Calculated properties

According to r2SCAN meta-GGA, Au4GaSn [C2/m] has an absorption cross section per unit volume of a small sphere in water from 400 to 700 nm of 18 μm²/μm³ and an absorption cross section per unit volume of a small sphere in water from 700 to 1350 nm of 3.0 μm²/μm³. At the r2SCAN+rVV10 level, C6H14N2O9 [C2/c] shows an energy separation between the two highest valence bands of 0.00 eV. At the r2SCAN meta-GGA level, the scandium iron carbide ScFeC [C2/m] shows a ΔH_f of -0.20 eV atom⁻¹. At the r2SCAN+U+rVV10 level, the cadmium manganese bromide CdMn3Br8 [R-3m] shows a conduction-band density-of-states effective mass of 0.46 m_0, a CB effective density of states at 300 K of 7.8e+18 cm^-3, a ΔE to next CB (same spin) of 0.43 eV, an effective mass (holes) of 2.8 m_0, a valence-band density-of-states effective mass of 5.6 m_0 and a N_V (300 K) of 3.4e+20 cm^-3. At the r2SCAN meta-GGA level, Sc4Pd3Al intermetallic [P4/mmm] shows a mean Bader atomic volume of scandium of 11.3 Å³, a mean Bader atomic volume of palladium of 25.3 Å³ and a mean Bader atomic volume of aluminum of 25.4 Å³. At the r2SCAN meta-GGA level, Ru2HfGa [P4/mmm] shows a real part ε_1 of the complex permittivity for 633 nm light of 12 and an ε_2 at 633 nm of 12. At the r2SCAN meta-GGA level, the rubidium gold fluoride RbAuF6 [R-3] shows a minimum Au–F interatomic distance of 1.91 Å and a minimum Rb–F interatomic distance of 2.96 Å. According to r2SCAN meta-GGA, Mn2Au6Ga intermetallic [P4_2/mnm] has a V/N of 16.8 Å^3/atom. At the HSE06 hybrid DFT level, the rubidium copper rhodium chloride RbCu2RhCl8 [P-3] shows a highest Cu on-site moment magnitude within atom-centered spheres of 0.65 μB and a highest Cl on-site moment magnitude within atom-centered spheres of 0.15 μB. At the r2SCAN meta-GGA level, the nickel palladium aluminum phosphide NiPd4AlP [P4/mmm] shows a Ni 3d PDOS at E_F (states/eV/Ni atom) of 0.23, a Pd 4d PDOS at E_F (states/eV/Pd atom) of 0.090, an Al 3p PDOS at E_F (states/eV/Al atom) of 0.090 and a P 3p PDOS at E_F (states/eV/P atom) of 0.17. At the r2SCAN+rVV10 level, Cs(NH3)OH [C2/m] shows a mean Bader atomic volume of cesium of 35.6 Å³, a mean Bader atomic volume of oxygen of 18.6 Å³, a mean Bader atomic volume of nitrogen of 18.8 Å³ and a mean Bader atomic volume of hydrogen of 3.0 Å³. At the r2SCAN+U level, Cu3GeO4 [I-42m] shows a solar absorptance α_s (opaque) of 83 %, a luminous transmittance T_lum for a 10 nm thin film of 87 %, a spectral width of the indefinite-permittivity range of 0.00 eV and an average imaginary part of the interband relative permittivity (800–2500 nm) of 6.5.